Computed values

crystal	space group	case	functional	remark	result
GeIrTi	No. 190	Pb_Ge, substitution level 1/12	DFT-PBEsol	doubtful: the average over energy may be far from the value at the Fermi level itself, and can even change the other way	D(E) averaged from about 0.4 eV below to about 0.4 eV above E_F 0.455 states/eV per atom
Fe6CoNi3	P4mm	-	rev-vdW-DF2	-	D(E) averaged from about 0.4 eV below to about 0.4 eV above E_F 1.056 states/eV per atom; spin polarization around the Fermi energy -27.81 %; largest local magnetic moment (spin contribution) 2.581 μB
Zr2TiMo3N6	P312	S substituting for N, 1 in 18	hybrid DFT (HSE06)	doubtful: the cells may differ in a second way, such as a distortion that only some of them made, so their differences needn't come from the stated change	D(E) averaged from about 0.4 eV below to about 0.4 eV above E_F 0.216 states/eV per atom
CuLaMgZn	No. 216	neutral Zn_Mg, 32-site supercell	DFT (LDA)	-	D(E) averaged from about 0.4 eV below to about 0.4 eV above E_F 0.564 states/eV per atom
N4TiVZr2	No. 160	Ni_V, substitution level 1/4	DFT (r2SCAN)	doubtful: the cells may differ in a second way, such as a distortion that only some of them made, so their differences needn't come from the stated change	D(E) averaged from about 0.4 eV below to about 0.4 eV above E_F 0.419 states/eV per atom
CaZn	P63/mmc	Mg substituting for Zn (site 2 of 2), 1 in 16	optPBE-vdW	-	D(E) averaged from about 0.4 eV below to about 0.4 eV above E_F 0.779 states/eV per atom
α-C2SiTi3	-	Ge_C, substitution level 1/16	DFT-PBEsol	-	D(E) averaged from about 0.4 eV below to about 0.4 eV above E_F 0.316 states/eV per atom
AsRhSr	No. 194	-	AM05	-	D(E) averaged from about 0.4 eV below to about 0.4 eV above E_F 0.776 states/eV per atom